First-principles data

Neutral Si_Ge in V2Hf2GeSi (P4mm) (24-atom cell, from the pure elements) was studied in LDA (remark: doubtful: it includes the strain energy of another functional's geometry), where its defect formation energy equals -0.3 eV.

Neutral V_O (next to 1 Ti) in tetragonal perovskite TiBaO3 (30-atom cell, from the pure elements) was studied in r2SCAN (remark: doubtful: it includes the strain energy of another functional's geometry), where its defect formation energy equals 5.6 eV.

Neutral K_i in LaKTe2 (R-3m) (28-atom cell, from the pure elements) was studied in SevenNet-0 (machine-learned potential), where its defect formation energy equals 0.1 eV.

Within PET-OMat-S (machine-learned potential), neutral V_S (site 1 of 8) in Sn2ReMoS8 (P3m1) (36-atom cell, from the pure elements) (remark: doubtful: it includes the strain energy of another functional's geometry) is found to have a defect formation energy of 0.7 eV.

A neutral Pt vacancy in Pt (Fm-3m) (27-atom cell, from the pure elements) was studied in rev-vdW-DF2 (remark: doubtful: it includes the strain energy of another functional's geometry), where its defect formation energy equals 0.6 eV. As measured, Pt (Fm-3m) has a vacancy formation energy of 1.3 eV (approximate value).

Within SevenNet-l3i5 (machine-learned potential), neutral V_Mg in rocksalt MgO (32-atom cell, O-rich) is found to have a defect formation energy of 2.6 eV.

Neutral V_Se (site 2 of 4) in SnPb2Se3 (P2/m) (24-atom cell, from the pure elements) was studied in LDA (remark: doubtful), where its defect formation energy equals 2.2 eV.

Within LDA, neutral V_Si (next to 3 C) in CSi3 (P3m1) (36-atom cell, C-rich) (remark: doubtful: it includes the strain energy of another functional's geometry) is found to have a defect formation energy of -0.1 eV.

Within LDA, a neutral Ge interstitial in SiGe (P3m1) (under +1.5% of biaxial strain in the (0001) plane ({111} on the underlying cubic axes), 24-atom cell, Ge-rich) (remark: doubtful: it includes the strain energy of another functional's geometry) is found to have a defect formation energy of 3.0 eV.

Within LDA, a neutral C vacancy (4-fold site) in SbVC2 (R3m) (28-atom cell, from the pure elements) (remark: doubtful: it includes the strain energy of another functional's geometry) is found to have a defect formation energy of -1.2 eV.

Within PBE, neutral V_Ti in C54 TiSi2 (Fddd) (36-atom cell, Si-rich) is found to have a defect formation energy of 2.2 eV.

Neutral H_i in SnCu3 (P63/mmc) (24-atom cell, Cu-rich) was studied in LDA (remark: doubtful: it includes the strain energy of another functional's geometry), where its defect formation energy equals 0.4 eV.

Within PBE, a neutral W vacancy in 2H-WSe2 (P63/mmc) (24-atom cell, Se-rich) (remark: doubtful: it includes the strain energy of another functional's geometry) is found to have a defect formation energy of 2.9 eV.

Within PBEsol, neutral Ti_Ta in TiWTaN3 (P3) (36-atom cell, from the pure elements) is found to have a defect formation energy of -0.9 eV.

Neutral N_i in CrMo2N3 (P-6m2) (24-atom cell, from the pure elements) was studied in MACE-MPA-0 (machine-learned potential), where its defect formation energy equals 4.3 eV.

Within MACE-MPA-0 (machine-learned potential), neutral V_Si (site 2 of 3) in Ni6Pt2GeSi3 (Pm) (24-atom cell, from the pure elements) is found to have a defect formation energy of 2.3 eV.

Within LAK, a neutral Os vacancy in Os (P63/mmc) (36-atom cell, from the pure elements) (remark: doubtful: it includes the strain energy of another functional's geometry) is found to have a defect formation energy of 2.6 eV.

Within LDA, a neutral Li interstitial in InAlN2 (P3m1) (36-atom cell, from the pure elements) (remark: doubtful: it includes the strain energy of another functional's geometry) is found to have a defect formation energy of 0.9 eV.

Within MACE-MPA-0 (machine-learned potential), a neutral Ga-on-As antisite in GaAlAsSb (R3m) (28-atom cell, from the pure elements) is found to have a defect formation energy of 1.2 eV.

Neutral V_S (next to 3 Pt) in PtSn2S4Se2 (P-3m1) (36-atom cell, from the pure elements) was studied in LDA (remark: doubtful: it includes the strain energy of another functional's geometry), where its defect formation energy equals 2.6 eV.

Neutral Sn_Ag (site 1 of 2) in ε-SnAg3 (Pmmn) (32-atom cell, Ag-rich) was studied in PBE (remark: doubtful), where its defect formation energy equals 0.7 eV.

Within MACE-MPA-0 (machine-learned potential), a neutral Al-on-P antisite (site 1 of 3) in Al4P3As (R3m) (32-atom cell, from the pure elements) is found to have a defect formation energy of 3.1 eV.

Within SevenNet-0 (machine-learned potential), neutral V_Hf (site 2 of 2) in TiZrHf2N4 (P2/m) (32-atom cell, from the pure elements) is found to have a defect formation energy of 2.7 eV.

Neutral V_Ti in Pt2TiSe6 (P-3m1) (36-atom cell, from the pure elements) was studied in rev-vdW-DF2 (remark: doubtful: it includes the strain energy of another functional's geometry), where its defect formation energy equals 4.6 eV.